Simulation summary

At the PBEsol level, Ni6Ge2Si [P-62m] shows a calculated band gap of 0.00 eV.
According to PBEsol, rhombohedral ordered Mg0.2Cd0.2Hg0.6S [#160] has a formation energy of -0.53 eV/atom.
At the LDA level, a (010)-oriented surface of monoclinic HNa2PZn [#11] (film thickness 9.9 Å) shows an ionization energy of 4.17 eV.
According to HSE06, a V_Al^{0} center (10-fold site) in tetragonal Al8Fe4La [#139] (26-atom cell, chemical potentials of the pure elements) (remark: doubtful: it includes the strain energy of another functional's geometry) has a formation energy of 1.86 eV.
At the mBEEF level, a neutral Ge-on-Ga antisite in Ca5GaGe2 [I4/mcm] (32-atom cell) (remark: doubtful: the average over energy may be far from the value at the Fermi level itself, and can even change the other way) shows a density of states within about 0.4 eV of the Fermi level of 0.523 states/eV per atom.
According to MS-B86bl, cubic ordered Hf0.75Zr0.25CoNiZn [#215] (remark: doubtful: it includes the strain energy of another functional's geometry) has an energy of mixing from ZrCoNiZn and HfCoNiZn in the F-43m structure of 0.547 meV/atom.
According to HSE06, a (101)-oriented surface of tetragonal CaGe3 [#139] (film thickness 12.6 Å) has a work function of 4.14 eV.
According to SG4, rhombohedral Ca2Ga2LaZn2 [#166] has a density of states within about 0.2 eV of the Fermi level of 0.503 states/eV per atom.
According to PBEsol+DMFT, a (0001)-oriented surface of hexagonal MnPt3 [#194] (film thickness 9.0 Å) has a calculated band gap of 0.00 eV.
According to r2SCAN, Zr4CoGa [P4/mcc] has a formation energy of -0.33 eV/atom.
At the HSE06 level, the (110) surface of K2LiInAs2 [Cmce] (9.9 Å film) shows an electron affinity of 2.50 eV.
At the SevenNet-l3i5 (machine-learned potential) level, a Nb_V center in trigonal Hf2S10TiV2 [#164] (on 1 of 6 sublattice sites) (remark: doubtful: it includes the strain energy of another functional's geometry) shows a substitution energy of -0.66 eV.
According to HSE06, a Nb_Si center (site 2 of 4) in 8H-CSi (Nb doping level: 12.5%) has a calculated widest gap near the Fermi level of 0.446 eV and a calculated gap between filled and empty levels of 0.000 eV. As measured, undoped CSi (8H, P63mc) has a band gap of 2.86 eV (indirect, exciton gap).
At the HSEsol level, hcp Al [#194] shows a density of states within about 0.2 eV of the Fermi level of 0.366 states/eV per atom and a mean Fermi velocity of 16.56 10⁵ m/s.
At the HSE06 level, a (001)-oriented surface of orthorhombic CdPb2Te3 [#71] (film thickness 19.9 Å) shows an electron affinity of 4.09 eV.
According to HSE12s, a Fe_Cu center (site 1 of 4) in trigonal Cu8Mg3Zr [#156] (on 1 of 24 sublattice sites) has a density of states within about 0.4 eV of the Fermi level of 0.361 states/eV per atom, a spin polarisation near the Fermi level of -0.37 %, a net spin moment of the cell of 2.698 μB and a largest spin moment on one atom of 3.164 μB.
According to HSE06, monoclinic ordered Sn0.25Si0.75 [#8] has a volume of 25.3 Å³/atom.
At the PBEsol level, a neutral Co vacancy (next to 5 Ge and 8 Ni) in Co2Ni6SiGe3 [Pm] (24-atom cell, from the pure elements) shows a formation energy of 0.46 eV.
At the r2SCAN+rVV10 level, a Cd_In center in tetragonal ClHgIn [#139] (on 1 of 10 sublattice sites) shows a substitution energy of 0.47 eV.
At the optPBE-vdW level, an Ag_Cu center in cubic CaCu4Rh [#216] (on 1 of 16 sublattice sites) shows a density of states within about 0.4 eV of the Fermi level of 0.436 states/eV per atom.
At the optPBE-vdW level, a Ca_Sr center (next to 6 P and 8 Pd) in orthorhombic P3Pd3Sr2 [#71] (Ca doping level: 12.5%) shows a density of states within about 0.4 eV of the Fermi level of 0.387 states/eV per atom.
According to r2SCAN, a Ge_Sb center (4-fold site) in tetragonal Ag4BiSb3Sr2 [#115] (on 1 of 12 sublattice sites) has a lattice constant a of 4.668 Å, a lattice constant c of 12.13 Å, a mean distance from the doped site to its 4 nearest neighbours of 2.726 Å and a change in volume per atom of -1.205 %.
According to HSE06, a V_Sn^{0} center in cubic CaSnZn [#216] (24-atom cell, chemical potentials of the pure elements) (remark: doubtful: it includes the strain energy of another functional's geometry) has a formation energy of 2.84 eV.
According to r2SCAN, monoclinic Au2Ba2LuScTe6 [#12] has a hole mass (harmonic mean over directions) of 0.304 m_e and a highest zone-centre vibration of the computed cell of 197.7 cm⁻¹.